DFT results

Crystal, Space group, System, Method, Remark, Formation enthalpy [eV]
CaY3Ag4, P4/mmm, "neutral C at an interstitial site, 32-atom cell, from the pure elements", r2SCAN+SOC, doubtful: it includes the strain energy of another functional's geometry, 0.58
Ga9NAs8, P31m, "neutral As antisite on the Ga site (site 1 of 4), 36-atom cell, from the pure elements", optPBE-vdW, doubtful: it includes the strain energy of another functional's geometry, 1.72
TaW2Mo, F-43m, "neutral Ta-site vacancy, 32-atom cell, from the pure elements", DFT (r2SCAN), -, 4.62
Ge2Si13C, Cm, "neutral Si-site vacancy (site 2 of 13), 32-atom cell, from the pure elements", DFT-PBEsol, -, 2.20
Fe3Co4Ga, P4/mmm, "neutral Ga antisite on the Co site, 32-atom cell, from the pure elements", DFT (r2SCAN), -, 0.87
Y3Cu2Ga7, R-3m, "neutral B at an interstitial site, 48-atom cell, from the pure elements", optB88-vdW, doubtful: it includes the strain energy of another functional's geometry, 2.14
ordered MoGe0.75Si1.25, P4mm, "neutral Si-site vacancy (site 2 of 5), 48-atom cell, from the pure elements", hybrid DFT (HSE06), doubtful: it includes the strain energy of another functional's geometry, 2.87
Ti4C2SbP, P-6m2, "neutral P-site vacancy, 32-atom cell, from the pure elements", DFT (r2SCAN), -, 2.66
La2Rh3PtP4, C222, "neutral La-site vacancy, 30-atom cell, from the pure elements", vdW-DF2, doubtful: it includes the strain energy of another functional's geometry, 3.33
Ni5Sn, R32, "neutral Ni-site vacancy (next to 10 Ni and 2 Sn), 24-atom cell, Ni-rich", hybrid DFT (HSE06), doubtful: it includes the strain energy of another functional's geometry, -0.39
Cd5ZnS4Se2, P3m1, "neutral S-site vacancy (site 4 of 4), 36-atom cell, from the pure elements", vdW-DF3-opt2, doubtful: it includes the strain energy of another functional's geometry, 2.57
diarsenic tritelluride (As2Te3), -, "neutral As-site vacancy in a sheet, 35-atom cell, As-rich", DFT-PBEsol, doubtful, 1.35
Sc2Br2Cl, C2/m, "neutral Li at an interstitial site, 30-atom cell, from the pure elements", r2SCAN+rVV10, -, -0.36
ordered InTe0.5Se0.5, -, "neutral In-site vacancy (next to 1 In and 3 Te) in a sheet, 36-atom cell, from the pure elements", DFT (r2SCAN), -, 2.65
ScGe3, Cmcm, "neutral Ge-site vacancy (site 3 of 3), 32-atom cell, Sc-rich", DFT-PBEsol, -, 0.82
WAl3, Pmm2, "neutral W-on-Al antisite (site 1 of 3), 32-atom cell, Al-rich", optB86b-vdW, doubtful: it includes the strain energy of another functional's geometry, 1.38
Nb10Ga3Sn3, P1, "neutral Ga-site vacancy (next to 2 Ga and 8 Nb), 32-atom cell, from the pure elements", DFT (r2SCAN), -, 3.30
HfSn3S7Se, Cm, "neutral Se antisite on the Sn site (next to 5 S and 1 Se), 24-atom cell, from the pure elements", rVV10, -, 1.93
BaZnIn, C2/m, "neutral Ba-site vacancy, 24-atom cell, from the pure elements", hybrid DFT (HSE06), doubtful: it includes the strain energy of another functional's geometry, 2.08
TaZn2Ga4, I4/mmm, "neutral Ta-site vacancy, 28-atom cell, from the pure elements", r2SCAN+D3(BJ)-ATM, doubtful, 0.89
Ba2Ga7Sn, P-4m2, "neutral Ga-site vacancy (site 3 of 5), 30-atom cell, from the pure elements", MACE-MPA-0 (machine-learned potential), -, 0.53
ordered W0.5Mo0.5S1.5Te0.5, R3m, "neutral Mo self-interstitial, 24-atom cell, from the pure elements", rVV10, -, 3.55
half-Heusler NbIrGe, -, "neutral Ir antisite on the Ge site, 48-atom cell, from the pure elements", rev-vdW-DF2, doubtful: it includes the strain energy of another functional's geometry, 3.57
PdGeTe, P213, "neutral Ge-on-Te antisite, 24-atom cell, from the pure elements", PET-OMat-S (machine-learned potential), -, 0.80
ordered In0.125Ga0.625Al0.25N, P3m1, "neutral Cu at an interstitial site, 48-atom cell, from the pure elements", DFT (r2SCAN), -, 4.41
BaLaPd2As2, P-3m1, "neutral Pd-on-As antisite, 24-atom cell, from the pure elements", MS-B86bl, doubtful: it includes the strain energy of another functional's geometry, 2.14
Hf6BGe2, P31m, "neutral Hf vacancy (14-fold site), 27-atom cell, from the pure elements", PET-OMat-S (machine-learned potential), -, 3.01
Zn6S2Se3Te, P-4m2, "neutral Zn-site vacancy (site 2 of 3), 24-atom cell, from the pure elements", hybrid DFT (HSE06), doubtful: it includes the strain energy of another functional's geometry, 2.44
Zr3Ta2Ti3Si8, Pm, "neutral Zr vacancy (site 1 of 3), 32-atom cell, from the pure elements", DFT (r2SCAN), -, 3.37
Cu2ZrSTe2, P-1, "neutral Te-site vacancy (4-fold site), 24-atom cell, from the pure elements", DFT (LDA), doubtful: it includes the strain energy of another functional's geometry, 3.60
Ni2B, Fm-3m, "neutral Ni-on-B antisite, 24-atom cell, B-rich", MS-PBEl, -, 3.53
Ta2VC2Si, I4mm, "neutral Si vacancy, 30-atom cell, from the pure elements", hybrid DFT (HSE06), doubtful: it includes the strain energy of another functional's geometry, 1.42